Calculated properties

When the reaction Mo(CH2CHCH2)* + O* → Mo* + CH2CH(CH2)O* on Mo(111) is calculated with harmonic transition-state theory on RPBE//rev-vdW-DF2 (remark: the saddle has no imaginary mode on a rigid slab; the saddle is only one stage's, and another may be higher; DFT didn't follow the whole path), the log10 of the forward rate constant in site⁻¹ s⁻¹ at 200 °C and unit coverages is -11.6, the log10 of the forward rate constant in site⁻¹ s⁻¹ at 300 °C and unit coverages is -7.5, the log10 of the forward rate constant in site⁻¹ s⁻¹ at 400 °C and unit coverages is -4.6 and the base-10 logarithm of the per-site reverse rate constant in s⁻¹ at 300 °C and unit coverages is 5.6.
When the reaction Al(CH2CHCH2)(CH3)2* → Al(CH3)2* + CH2CHCH2* on Al/Ni-terminated NiAl(110) is calculated with harmonic transition-state theory on optB88-vdW//rev-vdW-DF2 (remark: the same calculation in rev-vdW-DF2 missed its lab check on barriers; the saddle has no imaginary mode on a rigid slab), the log10(k_f/s⁻¹) at 200 °C is 10.9, the log10(k_f/s⁻¹) at 300 °C is 11.3, the log10(k_f/s⁻¹) at 400 °C is 11.6, the base-10 logarithm of the per-site reverse rate constant in s⁻¹ at 300 °C and unit coverages is 8.6 and the log10 of the reactive uptake coefficient per gas-surface collision at T = 300 °C is 0.0.